According to r2SCAN+rVV10, the removal of one surface atom as Al(g) on initially bare Al(100), after adsorbing 0.8 I per nm² (1.27 nm² cell) (remark: not checked against measurements; an upper bound) has a removal energy at the easiest site found, with any ligands taken from the surface of 3.89 eV. At the HSE06//r2SCAN+rVV10 level, the removal of one surface atom as SiBr2(g) on initially adsorbate-free Si(111)-(2×2) with adatoms and rest atoms, bearing 7.8 adsorbed HBr per nm² (1.53 nm² cell) (remark: not checked against measurements; a rebuilt layer, which a real surface needn't reach; an upper bound) shows a removal energy at the easiest site found, with any ligands taken from the surface of 0.79 eV. According to HSE06//r2SCAN+rVV10, the removal of one surface atom as CO(g) on diamond(111), with one H on each top C atom, after adsorbing 18.3 O per nm² (0.88 nm² cell) (remark: not checked against measurements; an upper bound) has a removal energy at the easiest site found, with any ligands taken from the surface of 6.10 eV. According to rev-vdW-DF2//r2SCAN+rVV10, the removal of one surface atom as NH3(g) on GaN(10-10) slab, initially bare, with H surface coverage of 8.1 atoms per square nanometre (0.99 nm² cell) (remark: not checked against measurements; an upper bound) has a removal energy at the easiest site found, with any ligands taken from the surface of 3.27 eV. At the RPBE//r2SCAN+rVV10 level, the removal of one surface atom as SiCl3(g) on Si0.5Ge0.5(100)-(2×1), one H per dimer atom, with 2.4 HCl nm⁻² adsorbed (1.23 nm² cell) (remark: not checked against measurements; a rebuilt layer, which a real surface needn't reach; an upper bound; one random arrangement of the alloy) shows a removal energy at the easiest site found, with any ligands taken from the surface of 2.18 eV. At the rev-vdW-DF2//r2SCAN+rVV10 level, the removal of one surface atom as SiF4(g) on α-quartz SiO2(0001) with 9.7 F per nm², after adsorption of 4.2 HF per nm² (1.44 nm² cell) (remark: not checked against measurements; a rebuilt layer, which a real surface needn't reach; an upper bound) shows a removal energy at the easiest site found, with any ligands taken from the surface of 0.59 eV. According to rev-vdW-DF2//r2SCAN+rVV10, the removal of one surface atom as Co(g) on clean CoSi2(111) (Si-Co-Si trilayer at the surface) after uptake of 12.8 S/nm² (1.10 nm² cell) (remark: not checked against measurements; a rebuilt layer, which a real surface needn't reach; an upper bound) has a removal energy at the easiest site found, with any ligands taken from the surface of 6.39 eV. At the HSE06//r2SCAN+rVV10 level, the removal of one surface atom as AlF3(g) on rearranged form of fluorinated α-Al2O3(1-102), with terminal F and bridging F, after adsorbing 1.6 HF per nm² (1.22 nm² cell) (remark: not checked against measurements; a rebuilt layer, which a real surface needn't reach; an upper bound) shows a removal energy at the easiest site found, with any ligands taken from the surface of 2.60 eV. According to RPBE//r2SCAN+rVV10, the removal of one surface atom as Ti(g) on rearranged form of bare C54-TiSi2(001), after adsorbing 23.0 O per nm² (1.57 nm² cell) (remark: not checked against measurements; a rebuilt layer, which a real surface needn't reach; an upper bound) has a removal energy at the easiest site found, with any ligands taken from the surface of 7.03 eV. According to r2SCAN+rVV10, the removal of one surface atom as IrO3(g) on bare Ir(111) following oxygen adsorption, 7.9 × 10¹⁴ cm⁻² O added (0.76 nm² cell) (remark: not checked against measurements; an upper bound) has a removal energy at the easiest site found, with any ligands taken from the surface of 6.46 eV. At the r2SCAN+rVV10 level, the removal of one surface atom as NH3(g) on amorphous Si2N2O with 1.7 NH2, 3.4 OH and 3.4 NH per nm², after adsorbing 5.1 HCl per nm² (1.18 nm² cell) (remark: not checked against measurements; a rebuilt layer, which a real surface needn't reach; an upper bound; one patch of a glass that a learned potential made; the starting surface has a lower form) shows a removal energy at the easiest site found, with any ligands taken from the surface of 1.64 eV. At the r2SCAN+rVV10 level, the removal of one surface atom as SiCl4(g) on Cl-substituted H/4H-SiC(000-1) (one H atop each outermost C, 9.2 H per nm² replaced) (0.98 nm² cell) (remark: not checked against measurements; a rebuilt layer, which a real surface needn't reach; an upper bound; on the hexagonally stacked one of this polytype's two terraces) shows a removal energy at the easiest site found, with any ligands taken from the surface of 7.16 eV.